Calculated properties

PBE predicts that the ZrTiNbN$_{3}$(010) surface (Imm2, no. 44) (6.6 Å film) has a mean nearest-neighbour distance of 2.126 Å, a slab thickness between the outermost nuclei of 4.631 Å and a min. internuclear distance of 2.019 Å. PBEsol predicts that a substitutional Pb impurity at the Ga site (Pb$_{\mathrm{Ga}}$) in GaAlNAs (R3m, no. 160) (1 in 7) (remark: doubtful: it includes the strain energy of another functional's geometry) has a substitution energy E$_{sub}$ of 2.7 eV. LDA predicts that the face-centered cubic Au(111) surface (12.0 Å film) has an electronic DOS in a window of about ±0.2 eV centered on the Fermi energy of 0.318 states/eV per atom. PBEsol predicts that Ba$_{3}$TaTi$_{2}$O$_{9}$ (P2/m, no. 10) has a cell length a of 5.672 Å, a lattice parameter b of 4.011 Å and a c-axis length of 8.966 Å.